First-principles data

Q: What does r²SCAN+U give for MgMnSiO5 (space group P-1, No. 2)?
A: The bulk modulus B0 is 129 GPa.

Q: What does r2SCAN give for ScNi2Si2 (space group I4/mmm, No. 139)?
A: The bare intraband plasma frequency ħω_p is 5.09 eV, the smallest principal Drude plasma energy ħω_p is 4.44 eV, the lowest plasmon energy ħω_pl is 18.27 eV, the −Re(ε)/Im(ε) at a wavelength of 633 nm is 0.09, the percentage of solar radiation absorbed by an opaque slab is 42 % and the VLT (10 nm film) is 39 %.

Q: What does r²SCAN+rVV10 give for Cs11RbO3 (space group Pmn21)?
A: The interstitial electron count per f.u. is 0.26.

Q: What does r²SCAN+rVV10 give for AuScSnTe3 (space group P21/m, No. 11)?
A: The Au–Te nearest-neighbor distance is 2.70 Å, the Sc–Te nearest-neighbor distance is 2.90 Å and the Sn–Te nearest-neighbor distance is 3.09 Å.

Task: estimate the r2SCAN result for Sr2YPt4Ga3 (space group P-4m2, No. 115).
Answer: ρ × λ (worst axis) 37.8 ×10⁻¹⁶ Ω m²

Q: What does r²SCAN+rVV10 give for CeNBr (space group P4/nmm, No. 129)?
A: The K/μ is 1.34, the longitudinal wave speed cL is 3.68 km s⁻¹, the transverse speed of sound is 2.25 km s⁻¹, the mean sound speed is 2.49 km s⁻¹, the characteristic Debye temperature Θ is 270 K and the glass limit of κ_lat is 0.61 W/(m·K).

Q: What does r2SCAN give for La5NiGa2 (space group Pbam, No. 55)?
A: The V/N is 29.0 Å³/atom.

Q: What does r²SCAN+U shifted to the HSE06 gap give for LiCrSi2O6 (space group P21/c, No. 14)?
A: The photon energy at which the direct absorption coefficient reaches 1 μm⁻¹ is 5.39 eV, the calculated blueshift of the absorption onset from the bandgap is 0.08 eV, the photon energy at which the direct absorption coefficient reaches 10 μm⁻¹ is 6.45 eV, the 589 nm absorption coefficient due to k-conserving transitions is 0.00 per μm and the ideal solar cell efficiency for a 0.5 μm thick absorber with direct absorption only is 0.0 %.

Q: What does r²SCAN+rVV10 shifted to the HSE06 gap give for K2CaEuSb2 (space group P-4m2)?
A: The static refractive index n(0) is 2.31, the ε_inf is 5.35, the refractive index at 589 nm is 2.58, the double refraction at long wavelengths is 0.068, the optical birefringence at 589 nm is 0.153 and the photon energy at which the direct absorption coefficient reaches 1 μm⁻¹ is 1.86 eV.

Task: estimate the r2SCAN result for La2PdCuAs2O2 (space group P-4m2, No. 115).
Answer: imaginary dielectric function ε2 (interband only) at 0.5 eV 15, imaginary dielectric function ε2 (interband only) at 0.75 eV 11, imaginary dielectric function ε2 (interband only) at 1 eV 1.7, imaginary dielectric function ε2 (interband only) at 1.25 eV 0.89, imaginary dielectric function ε2 (interband only) at 1.5 eV 0.88 and imaginary dielectric function ε2 (interband only) at 2 eV 1.2

Q: What does r2SCAN give for Gd2Rh2Cd (space group Immm)?
A: The gadolinium 5d occupation number per atom is 2.1, the EF-referenced center of mass of the occupied Gd 5d partial DOS is -2.32 eV, the gadolinium 4f occupation number per atom is 7.1, the EF-referenced center of mass of the occupied Gd 4f partial DOS is -5.29 eV, the rhodium 4d occupation number per atom is 8.5 and the EF-referenced center of mass of the occupied Rh 4d partial DOS is -2.30 eV.

Task: estimate the HSE06 result for Cu4TiS4 (space group I-42m).
Answer: calculated VBM–CBM gap 2.38 eV